DFT results

HSE gives SrAu2Zn2 [I4/mmm] a density of states within about 0.2 eV of the Fermi level of 0.385 states/eV per atom. OFR2 gives La3MgY2 [P4/mmm] (uniaxial strain ∥ [110]: -1.5%) a density of states within about 0.2 eV of the Fermi level of 1.481 states/eV per atom, an energy relative to the unstrained cell of 0.664 meV/atom and a uniaxial stress, positive in tension of -0.361 GPa. GGA-PBEsol predicts that NbCu [P4/mmm] has a density of states within about 0.2 eV of the Fermi level of 0.864 states/eV per atom, a mean Fermi velocity of 5.089 10⁵ m/s, a shear modulus (Hill average) of 60.44 GPa, a Young's modulus (Hill average) of 163.2 GPa, a Drude plasma energy (mean over directions) of 7.557 eV and a Drude plasma energy (in the basal plane) of 8.413 eV. GGA-PBEsol predicts that BaVN3 [Cmcm] (at 8 GPa) has a density of states within about 0.2 eV of the Fermi level of 0.235 states/eV per atom. AM05 gives La6As3P [Cm] a density of states within about 0.2 eV of the Fermi level of 0.883 states/eV per atom. rVV10 gives CrFeMn2Ti2 [C2/m] (same cell size and shape as Zr2CrMn2Fe) (remark: doubtful) a density of states within about 0.2 eV of the Fermi level of 1.012 states/eV per atom, a spin polarisation near the Fermi level of 8.31 % and a largest spin moment on one atom of 2.197 μB. HISS gives NbWV2Si4 [Pmm2] a density of states within about 0.2 eV of the Fermi level of 0.367 states/eV per atom. SCAN gives HfN3RuZr [P3m1] a density of states within about 0.2 eV of the Fermi level of 0.329 states/eV per atom. MS-B86bl gives Sn2TaV [I4mm] (at 2 GPa) a density of states within about 0.2 eV of the Fermi level of 0.845 states/eV per atom and a mean Fermi velocity of 3.091 10⁵ m/s. GGA-PBEsol gives AlMo2Rh [Cmmm] (remark: doubtful) a density of states within about 0.2 eV of the Fermi level of 0.678 states/eV per atom and a mean Fermi velocity of 4.513 10⁵ m/s. SCAN gives Ca2Rh [I4/mmm] a density of states within about 0.2 eV of the Fermi level of 0.506 states/eV per atom and a mean Fermi velocity of 6.164 10⁵ m/s. r²SCAN predicts that AlLa2Zn3 [Cm] (same cell size and shape as Y2Zn3Al) has a density of states within about 0.2 eV of the Fermi level of 0.604 states/eV per atom, a Drude plasma energy (mean over directions) of 3.458 eV and a resistivity times mean free path, ρλ (mean over directions) of 16.93 10⁻¹⁶ Ω m². WC predicts that Ag5Al [P4/mmm] (at 3 GPa) has a density of states within about 0.2 eV of the Fermi level of 0.288 states/eV per atom. GGA-PBEsol gives La2Sc2Ge2N [I4/mmm] a density of states within about 0.2 eV of the Fermi level of 0.819 states/eV per atom, a shear modulus (Hill average) of 52.33 GPa, a Young's modulus (Hill average) of 130.2 GPa, an elastic constant C11 of 178.4 GPa, an elastic constant C12 of 58.26 GPa and an elastic constant C13 of 35.38 GPa. r²SCAN predicts that Al2Mg2Sr [I4/mmm] (same cell size and shape as SrMg2In2) has a density of states within about 0.2 eV of the Fermi level of 0.468 states/eV per atom. HSE predicts that Sc2AlIn [Fm-3m] has a density of states within about 0.2 eV of the Fermi level of 0.386 states/eV per atom and a mean Fermi velocity of 4.162 10⁵ m/s. r²SCAN predicts that BaCo2Si2 [I4/mmm] has a density of states within about 0.2 eV of the Fermi level of 0.322 states/eV per atom. DFT-LDA predicts that Hf2N4VZr [Pmm2] (same cell size and shape as Hf2ZrTaN4) has a density of states within about 0.2 eV of the Fermi level of 0.481 states/eV per atom. LAK gives Ge2NbSc2Ti [P-4m2] a density of states within about 0.2 eV of the Fermi level of 0.684 states/eV per atom. BEEF-vdW gives GaGe2NiSr [I4mm] a density of states within about 0.2 eV of the Fermi level of 0.339 states/eV per atom. TPSS gives Ca2YZn [P4mm] a density of states within about 0.2 eV of the Fermi level of 1.179 states/eV per atom and a mean Fermi velocity of 1.953 10⁵ m/s. DFT-LDA predicts that NbPtS6Sn [P3m1] has a density of states within about 0.2 eV of the Fermi level of 0.269 states/eV per atom. DFT-LDA predicts that InZn2Zr [P4/mmm] has a density of states within about 0.2 eV of the Fermi level of 0.358 states/eV per atom. vdW-DF3-opt2 gives AgGa [R-3m] a density of states within about 0.2 eV of the Fermi level of 0.353 states/eV per atom and a mean Fermi velocity of 10.81 10⁵ m/s. TPSS predicts that LaSi3Ti [P63/mmc] (remark: doubtful) has a density of states within about 0.2 eV of the Fermi level of 0.274 states/eV per atom. TPSS predicts that W2IrRu [I4/mmm] has a density of states within about 0.2 eV of the Fermi level of 0.760 states/eV per atom and a mean Fermi velocity of 6.015 10⁵ m/s. DFT-LDA gives HfS2Se4W2 [P3m1] a density of states within about 0.2 eV of the Fermi level of 0.321 states/eV per atom. OFR2 gives N2PtY2 [I4/mmm] a density of states within about 0.2 eV of the Fermi level of 0.116 states/eV per atom. r²SCAN gives Ag5Y [P4/mmm] (same cell size and shape as Mg5Y) a density of states within about 0.2 eV of the Fermi level of 0.459 states/eV per atom, a Drude plasma energy (mean over directions) of 4.868 eV, a Drude plasma energy (in the basal plane) of 4.711 eV, a Drude plasma energy (along c) of 5.167 eV, a resistivity times mean free path, ρλ (mean over directions) of 16.07 10⁻¹⁶ Ω m² and a resistivity times mean free path, ρλ (in the basal plane) of 16.64 10⁻¹⁶ Ω m². r2SCAN+rVV10 gives C3Si2Sn3 [Fmm2] a density of states within about 0.2 eV of the Fermi level of 0.510 states/eV per atom. r²SCAN predicts that In3Pd2 [P-3m1] (+2% strain along the [11-20] axis, no transverse cell relaxation) has a density of states within about 0.2 eV of the Fermi level of 0.288 states/eV per atom, an energy relative to the unstrained cell of 3.585 meV/atom and a uniaxial stress, positive in tension of 2.711 GPa. HSE predicts that Cu3InC [Pm-3m] has a density of states within about 0.2 eV of the Fermi level of 0.254 states/eV per atom.